Simulation summary

Compound  Symmetry  Case  experiment  Method  Remark  Ionization potential (IP) [eV]
(100) TiGeO4 surface  Cmmm, #65  6.4 Å film  -  r2SCAN+rVV10  -  8.16
SrMgSeTe  R3m  (11-20) surface, 4.3 Å film  -  hybrid DFT (HSE06)  -  5.28
WSeTe  -  neutral vacant selenium site in a sheet, 36-atom cell  -  PBE0@PBE  doubtful  5.88
W2MoS6  Cm  sheet, 2 layers  -  HSE06@PBE  doubtful  5.59
SbScSeTe2  R3m, #160  free-standing 2D crystal, 2 layers  -  DFT (LDA)  doubtful  3.58
zinc-blende CdSe  F-43m  (110) surface, 4.4 Å film  CdSe (phase not stated): ionisation energy = 6.62 eV (single crystal, (110) face, 1x1 surface)  HSEsol  -  6.40
InAl2P2As  P3m1  (11-20) surface, 8.0 Å film  -  HSE06@PBE  -  5.88
(11-20) GaAlN2 surface  R3m, #160  7.8 Å film  -  PBE0@PBE  -  6.93